According to HSE06 on r2SCAN+rVV10 geometries, wurtzite Al0.67Sc0.33N with La on 2.08% of the cation sites (stress-free, one quasi-random Al31Sc16LaN48 cell, uniform polarization reversal through the layered hexagonal structure) (remark: not checked against measurements) has a switching barrier of 105.2 meV per formula unit.
According to harmonic transition-state theory on optB88-vdW//rev-vdW-DF2, the reaction CH3CH(CH3)OH* → CH3C(CH3)OH* + H* on Ir(111) precovered with 11.6 F per nm² (1.03 nm² cell) (remark: the same calculation in rev-vdW-DF2 missed its lab check on clean surfaces' barriers; the barrier may be too low, as DFT didn't follow the whole path; may be too fast, as any rise to the separated fragments isn't counted) has a log10 of the forward rate constant in s⁻¹ (200 °C) of 8.0, a log10 of the forward rate constant in s⁻¹ (300 °C) of 8.9 and a log10 of the forward rate constant in s⁻¹ (400 °C) of 9.5.
At the RPBE ΔSCF on r2SCAN+rVV10 geometries level, a C atom (bonded to 3 H and N; one of 6 alike) of intact adsorbed ZrCp(NMe2)3 on adsorbate-free Mo(110) (surface concentration Γ = 0.89 nm⁻²) (remark: its lab check passed, but had no case like this) shows a core-level C 1s binding energy (from the Fermi level, calibrated to one measured line) of 285.58 eV.
At the HSE06-D3(BJ)//r2SCAN+rVV10 level, the etch step (*Ge)2(*GeH)GeH + HF(g) + H2O(g) → (*Ge)(*GeH)GeHF + *GeH + H2O(g) (HF breaking the Ge-Ge back bond, with H2O as the proton's relay) on Ge(100)-(2×1), with one H on each dimer atom (1.28 nm² cell) (remark: r2SCAN+rVV10 missed its lab check on barriers) shows an activation barrier (from the adsorbed state) of 1.95 eV, a transition-state energy (relative to the separated reactants) of 1.23 eV and a reverse barrier (from the adsorbed products) of 1.12 eV.
According to LDA, (Zn, Ti)-codoped w-AlN with Zn on 16.7% and Ti on 16.7% of cation sites ((0001) film, biaxial strain ε = +3%, one quasi-random cation arrangement in an Al32Zn8Ti8N48 cell) (remark: not checked against measurements) has a lattice constant a of 3.237 Å and a lattice constant c of 4.829 Å.
According to r2SCAN+rVV10, the reaction Si-CH3 + HBr → Si-Br + CH4 of one molecule with one Si-CH3 bond in amorphous SiCN:H dielectric whose H atomic fraction is 39% (represented by Si36N22C28H54) (site selected for a low-lying product state, Si–C distance 1.87 Å, first shell of 2 N and 2 C for the attacked Si, 3 H and 1 Si for the leaving C, Si–C–neighbor angles 110°, 111°, 113°) (remark: the glass is a bond-switching model) has a calculated gap of the cell at Γ (before the molecule comes) of 4.08 eV, a calculated gap of the cell at Γ (with the molecule beside it, before it reacts) of 4.11 eV, a calculated gap of the cell at Γ (at the transition state) of 4.10 eV and a calculated gap of the cell at Γ (in the product) of 4.09 eV.
According to r2SCAN with spin–orbit coupling + Boltzmann transport with a constant relaxation time, As3Mo2 (C2/m) (relaxed using the r2SCAN functional, b the shortest axis and a the longest) (remark: the same calculation in r2SCAN missed its lab check on Hall coefficients for a constant mean free path; a component's sign depends on the scattering that is assumed; so anisotropic that a polycrystal's value can lie far from the mean) has an ordinary weak-field Hall coefficient at 295 K (negative if electron-like) (averaged over directions) of 7.27 ×10⁻¹⁰ m³/C.
According to r2SCAN ΔSCF on r2SCAN+rVV10 geometries, an O atom (in OS; bonded to S, and to Cu of the surface) of reacted SOCl2 (split into OS (on Cu) and 2 × Cl (on Cu)) on bare Cu(111) (coverage 1.14 per nm²) (remark: other products may be lower) has a core-level O 1s binding energy (from the Fermi level, calibrated to one measured line) of 529.44 eV.
At the r2SCAN+rVV10 level, a free-standing (011) film of 8 cation layers cut from polar orthorhombic (Pca21) HfO2 (polar axis c, with 3 HF taken up on each face per 37 Å² cell) (remark: not checked against measurements) shows a change from the bulk in the spacing between cation layers 7 and 8 (counted from the polarization's positive face) of -1.9 %.
At the HSE06-D3(BJ)//r2SCAN+rVV10 with a ωB97M-V cluster correction level, the reaction BCl3(g) → BCl2* + Cl* (dissociative adsorption) at the two atoms of one dimer (bare Si and bare Si) on otherwise chlorine-terminated Si(001)-2×1 surface (cell area 2.36 nm²) (remark: not checked against measurements) shows an adsorption energy before reaction (negative if bound) of -0.37 eV and a reaction energy (from the separated reactants to the product) of -2.33 eV.
According to r2SCAN+rVV10, the band of the torsion of OH bonded to Si (mixed with the rock of CH3 bonded to N; the higher in wavenumber of 2 such; one mode per cell) at the reacting site after the step O-H* + SiMe3(NMe2) → O-SiMe2(NMe2)* + CH4 on amorphous SiO2 with 4.1 OH per nm² (1.5 nm² cell) (remark: one small patch, and a learned potential made the glass; noisy force constants; the product may have lower forms) has a share of the named motion in the band of 51 %.
At the r2SCAN + Landauer transport level, the bcc Mo(110) / 4 atomic planes of CsCl-type RuAl(110) / bcc Mo(110) junction (bottom-to-top order, commensurate at 4:2:4 surface unit cells, ≤2.8% strain, close-packed directions aligned) (remark: this method missed its lab check on sharp joins of pure metals; an idealized interface) shows a specific resistance of 5.59 fΩ m², a mean electron reflection probability of 87.4 % and a Landauer conductance per area of 0.1563 ×10¹⁵ S/m².
At the RPBE//rev-vdW-DF2 level, Al(CH3)3_ad → Al(CH3)2_ad + CH3_ad on CuAl2(001) (θ phase, Al-terminated, 6.8 preadsorbed CH3/nm²) (supercell area of 1.46 nm²) (remark: this method puts whole depositions too far uphill; the surface itself rearranges; the layer rearranges into a higher form than its reference, and a lower one may exist) shows a reaction energy (each species adsorbed separately) of 1.61 eV.
According to rev-vdW-DF2, CH3CO(a) → CH3C(a) + O(a) on RhAl(110)-Al/Rh (remark: this method missed its lab check) has an activation barrier from the adsorbed reactant of 1.13 eV.
At the scalar-relativistic LDA level, a free pair of neutral xenon and thallium atoms (lowest potential curve found, separated-atom asymptote set to zero) (remark: not checked against measurements) shows an interaction energy (0.4 Å apart) of 9205.7 eV, an interaction energy (0.45 Å apart) of 6466.0 eV, an interaction energy (0.5 Å apart) of 4701.2 eV, an interaction energy (0.6 Å apart) of 2638.0 eV, an interaction energy (0.7 Å apart) of 1535.4 eV and an interaction energy (0.8 Å apart) of 938.6 eV.
At the transition-state theory on r2SCAN+rVV10 level, the reaction [C2H3O2]* + Hf(NMe2)4 → NMe2* + [C2H3O2]Hf(NMe2)3* (Hf(NMe2)4 = tetrakis(dimethylamido)hafnium) at a full inhibitor layer of acetic acid (bound by AcOH + OH* → C2H3O2* + H2O; 5.7 per nm²), less one molecule per cell, on wz-CoO(0001) with 5.7 bridging OH nm⁻², as a model of the native oxide on cobalt (1.40 nm² supercell, gas pressure 10 Pa) (remark: not checked against measurements; from a constrained structure, not a true saddle; other bonds change too; the top may be a constrained point on the way into the layer; with estimated vibrations) shows a log10 of the prefactor of the reaction from the adsorbed state in s⁻¹ (250 °C) of 8.0 and a log10 of the rate constant of the reaction from the adsorbed state in s⁻¹ (250 °C) of -10.0.
According to PBEsol ΔSCF on r2SCAN+rVV10 geometries, a B atom (in B2H5; bonded to 3 H and B, and to 2 Ru of the surface; one of 2 alike) of reacted B2H6 (split into B2H5 (on Ru) and H (on Ru)) on Ru(0001)-(2×2) with 0.25 ML of O in hcp sites (surface concentration Γ = 0.99 nm⁻²) (remark: not checked against measurements; other products may be lower) has a core-level B 1s binding-energy shift (relative to B bonded to 4 H and B in gaseous B2H6, after adding the adsorbate-free surface's work function) of -2.73 eV.
According to ωB97X-D3(BJ), gaseous ZrCpH⁺ (doublet, cation of: (cyclopentadienyl)hydridozirconium) has a Hirshfeld charge on the Zr atom of 0.92 e, a Hirshfeld charge on the cyclopentadienyl ligand of 0.21 e, a Hirshfeld charge on the lone H on the central Zr of -0.13 e, a Hirshfeld spin population on the Zr atom of 0.88, a Hirshfeld spin population on the cyclopentadienyl ligand of 0.11 and a Hirshfeld spin population on the lone H on the central Zr of 0.00.
At the PBE0-D3(BJ) level, the gas-phase reaction LiCp + H2O → Li(OH) + CpH (remark: not checked against measurements) shows a reaction enthalpy at 298 K of 93.1 kJ/mol and a reaction entropy at 298 K and 1 bar of 23 J/(mol K).
According to r2SCAN on r2SCAN+rVV10 geometries, the reaction Si-O + H2O → Si-OH + H-O of one molecule with one Si-O bond in OH-containing amorphous SiO2 (OH/Si molar ratio 1/6, cell composition Si36O75H6) (3 typical bonds, averaged) (remark: barely checked against measurements; the glass is a bond-switching model; probably about 0.2 eV too low, to judge by coupled cluster on molecules) has a transition-state energy (relative to the free gas and the empty glass) of 1.35 eV and an activation barrier (from the molecule's lowest state beside the bond) of 1.66 eV.
At the ωB97X-D3(BJ) level, the transition state of the gas-phase reaction Si(CH3)3(NHSi(CH3)3) + Si(NH2)(OSiH3)3 → Si(CH3)3(NHSi(OSiH3)3) + Si(CH3)3(NH2) (singlet path; second reactant: a molecular model of an amino group on oxide; surface modeled: silicon oxynitride) shows a Si-N distance (breaking bond) of 1.89 Å, a Si-N Mayer bond order (breaking bond) of 0.76, a H-N distance (breaking bond) of 1.71 Å, a H-N Mayer bond order (breaking bond) of 0.14, a Si-N distance (forming bond) of 2.37 Å and a Si-N Mayer bond order (forming bond) of 0.37.
According to r2SCAN + transition-state theory with r2SCAN vibrations, the Si adatom on Si-terminated fluorite CoSi2(111) (ideal surface with the energetically preferred termination) (remark: this method missed its lab check on pure metals' adatoms; its lowest form is Si on Co's site plus Co adatom; the vibrations may not be converged with the k-points; this ideal face wouldn't be stable in equilibrium) has a log10 of the defect's own diffusion coefficient in cm²/s at 300 °C of -8.8.
According to PBEsol, interstitial Fe in GaInO4Zn (P2/m) (cation-ordered cell, lowest-energy image of the migration path) (remark: a rival form or path lies close; not checked against measurements) has a relaxation volume (charge +2, Fermi level at the valence band top) of 20.7 Å³ and a relaxation volume (charge +2, Fermi level at the conduction band bottom) of 27.3 Å³.
According to RPBE//rev-vdW-DF2, the reaction cyclo[CH(Si)CHCHCHCH]* → (Cp)* + Si* on Si-terminated TiSi(210) (axes b < c < a) (remark: not checked against measurements) has a reaction energy (each species adsorbed separately) of -0.58 eV.